crystal; space group; case; method; remark; largest principal value of the r2SCAN BTE lattice thermal conductivity tensor at 30 K [W/m·K]; average lattice thermal conductivity κL at 30 K without isotope scattering (Boltzmann transport equation, r2SCAN) [W/m·K]; aa component of the lattice thermal conductivity tensor at 30 K (BTE with r2SCAN force constants) [W/m·K]; κph(30 K) parallel to b from the Peierls–Boltzmann equation at the r²SCAN level [W/m·K]; lattice thermal conductivity along [001] at 30 K obtained by solving the BTE with r2SCAN force constants [W/m·K]
RhLaI; #164; temperature: 30; r²SCAN+rVV10; without scattering by electrons; 62.45; 44.57; 62.45; 62.45; 8.81